According to HSE06, R-phase BiFeO$_3$ (-1% equibiaxial strain in (10$\bar{1}$0)) has a calculated band gap of 3.48 eV. According to HSE06, PtSiTi (space group F$\bar{4}$3m) has a calculated band gap of 1.64 eV. According to HSE06, Ni$_2$Si$_4$TiV (space group P4/mmm) has a calculated band gap of 0.00 eV. At the HSEsol level, La2NiCu3 (space group Pmm2) shows a calculated band gap of 0.00 eV. At the r2SCAN+D3(BJ) level, Al$_3$As$_7$Ga$_2$In$_2$ (space group R3m) shows a calculated band gap of 0.81 eV. At the HISS level, B2 GaRh shows a calculated band gap of 0.00 eV. According to HSEsol, MgSrZn$_2$ (space group R3m) has a calculated band gap of 0.00 eV. At the r2SCAN level, c-Zr3N4 (space group I-43d) (-0.5% biaxial strain in the (110) plane) shows a calculated band gap of 0.98 eV. As measured, unstrained Zr3N4 (cubic Th3P4 type, I-43d) has a band gap of 1.6 eV (direct; spectroscopy combined with theory, soft X-ray spectroscopy).